First-principles data

tetragonal Mo<sub>3</sub>V (001) surface in P4/mmm; r²SCAN; surface energy: 3.7 J/m2
orthorhombic AgKO<sub>2</sub> in Cmcm; r²SCAN; density: 3.97 g/cm³; energy above competing phases: 6 meV/atom; cohesive energy: 3.13 eV/atom
hexagonal Zr<sub>4</sub>Hf<sub>5</sub>C in P6<sub>3</sub>/mmc; r²SCAN; volume: 21 Å³/atom
CsRbZnBrCl3 in Pnma; r²SCAN; calculated band gap: 5.1 eV
triclinic Zn<sub>2</sub>Li<sub>7</sub>F<sub>11</sub> in P1; TASK; calculated excess of the least direct gap over the band gap in TASK: 0.07 eV
monoclinic Mn<sub>5</sub>K<sub>2</sub>Cl<sub>12</sub> in C2/m; r²SCAN+U+rVV10; formation energy: -1.7 eV/atom
Ta4V7Os2Ir3 in P1; r²SCAN; calculated band gap: 0.0 eV
rhombohedral MoMg<sub>3</sub>Li<sub>5</sub>O<sub>8</sub>F in R3; r²SCAN; density: 3.56 g/cm³; energy above competing phases: 54 meV/atom; cohesive energy: 4.91 eV/atom
tetragonal lutetium arsenate in I4<sub>1</sub>/a; HSE06; calculated least direct gap: 5.92 eV
hexagonal AlGaLa in P-6m2; r²SCAN; formation energy: -0.7 eV/atom
hexagonal SnYbLi in P6<sub>3</sub>/mmc; r²SCAN; formation energy: -0.6 eV/atom
KBiTe2 in R-3m; r²SCAN+rVV10; density: 5.75 g/cm³; energy above competing phases: -60 meV/atom; cohesive energy: 2.85 eV/atom
orthorhombic Sn<sub>2</sub>MgCs<sub>2</sub>Sb<sub>4</sub> in Ibam; PBE; net magnetic moment: 0.0 μB/atom
RbKS in Pnma; r²SCAN+rVV10; density: 2.74 g/cm³; energy above competing phases: -22 meV/atom; cohesive energy: 2.88 eV/atom
orthorhombic CuLa<sub>2</sub>SbS<sub>5</sub> in Ima2; r²SCAN; bulk modulus: 65 GPa
cubic MnNiAc<sub>2</sub>O<sub>6</sub> in Fm-3m; PBE+U; density: 8.86 g/cm³
hexagonal ScLuB<sub>4</sub> in P6/mmm; r²SCAN; volume: 11 Å³/atom
triclinic K<sub>4</sub>CO<sub>5</sub> in P-1; r²SCAN; density: 2.25 g/cm³; energy above competing phases: 28 meV/atom; cohesive energy: 4.11 eV/atom
tetragonal GaCu<sub>2</sub>BS<sub>4</sub> in I-4; HSE06; calculated band gap: 3.1 eV
trigonal Na<sub>2</sub>PoI<sub>6</sub> in P-31m; r²SCAN+rVV10; density: 4.77 g/cm³; energy above competing phases: 62 meV/atom; cohesive energy: 2.21 eV/atom
triclinic CaF<sub>2</sub>·5H<sub>2</sub>O in P1; r²SCAN+D3; net magnetic moment: 0.0 μB/atom
wurtzite chromium nitride; r²SCAN; formation energy: -0.5 eV/atom; vs experiment: CrN (rock salt (B1), Fm-3m): formation enthalpy = -28.2 kcal/mol, or -0.611 eV/atom (298 K)
triclinic tantalum trifluoride in P-1; r²SCAN+rVV10; largest atomic moment: 0.33 μB; magnetisation: 0.00 T
cubic OsLaRa<sub>2</sub>O<sub>6</sub> in Fm-3m; r²SCAN; volume: 16 Å³/atom